r2SCAN with HSE06 band edges predicts that Li on Cd's site in MgCd3O4 (Pmmm) (site 2t at 0.5 0.5 0.24, in the growth that favours it most) has a formation energy for EF in the middle of the band gap of 0.82 eV.

r2SCAN + spin-orbit coupling gives tetragonal Ti₂CoPd₉ (P4/mmm) a magneto-crystalline anisotropy energy density K_MCA of -0.43 MJ/m³ and a magneto-crystalline anisotropy energy E_MCA of -0.47 meV per magnetic atom.

r2SCAN predicts that a neutral Mg vacancy in Mg6Ir2Pd (P-3m1) (site 2d at 1/3 2/3 0.43, Mg-rich) (remark: ends as Pd on Mg's site, 4.5 Å from a vacancy of Pd) has an E_form of 0.55 eV.

r2SCAN+rVV10 shifted to the HSE06 gap gives C9H8O (P21/c) an Abbe number of 10.

r2SCAN+rVV10 with HSE06 band edges predicts that β-PbF₂(111)/hexagonal SrCuAs(0001) (remark: this method missed its lab check) has a band offset CBM(PbF₂) − CBM(SrCuAs) of 0.40 eV.

r2SCAN predicts that monoclinic CaPtAuSb₂ (P2₁/m) has a Vzz(Pt) of -9.65 ×10²¹ V/m² and an asymmetry parameter of the electric field gradient at Pt of 0.39.

r2SCAN+rVV10 gives triclinic osmium heptafluoride (P1̄) a Vzz(Os) of 30.2 ×10²¹ V/m², an asymmetry parameter of the electric field gradient at Os of 0.49, an absolute value of eQV_zz/h at the osmium nucleus of 628 MHz and an Os NQR frequency ν_NQR (highest line) of 326 MHz.

r2SCAN + spin-orbit coupling predicts that TiCoPd (C2/m) has a magneto-crystalline anisotropy energy density K_MCA of 0.17 MJ/m³ and a magneto-crystalline anisotropy energy E_MCA of 0.044 meV per magnetic atom.

r2SCAN predicts that a neutral Ge vacancy in Hf3Ni4Ge4 (Immm) (site 4h at 0 0.2 0.5, Ge-rich) has an unrelaxed defect formation energy of 3.41 eV.

r2SCAN predicts that BaAg2Au (R3m) has a Vzz(Au) of 22.7 ×10²¹ V/m² and an asymmetry parameter of the electric field gradient at Au of 0.00.

HSE06 predicts that monoclinic La₆OsCl₁₁ (C2/m) has a calculated energy band gap of 0.61 eV.

r2SCAN predicts that rhombohedral Ca₃Pt₇B₂ (R3̄m) has a Vzz(B) of -0.22 ×10²¹ V/m², an absolute value of eQV_zz/h at the boron nucleus of 0.215 MHz and a B NQR frequency ν_NQR (highest line) of 0.108 MHz.

r2SCAN+rVV10 gives the beryllium oxide (101̄0) (wurtzite type)–thallium(0001) interface an interfacial separation of 2.97 Å.

r2SCAN+rVV10 gives the Mössbauer signal from 197Au nuclei in orthorhombic Y₂AuTe (Cmcm) an Au quadrupole splitting of 1.82 mm/s, a Vzz(Au) of 16.3 ×10²¹ V/m² and an asymmetry parameter of the electric field gradient at Au of 0.57.

r2SCAN predicts that triclinic NaMn₅S₈ (P1) has a magnetic moment per atom of 0.00 Bohr magnetons per atom.

r2SCAN gives tetragonal YAuO (P4/nmm) a Vzz(Au) of 15.3 ×10²¹ V/m², an asymmetry parameter of the electric field gradient at Au of 0.00, an absolute value of eQV_zz/h at the gold nucleus of 203 MHz and an Au NQR frequency ν_NQR (highest line) of 101 MHz.